DFT results

Task: estimate the r²SCAN+rVV10 result for the As2 Mg4 Te3 Zn2(10-11) surface in R-3m, No. 166.
Answer: surface energy per unit area 0.7 J m⁻²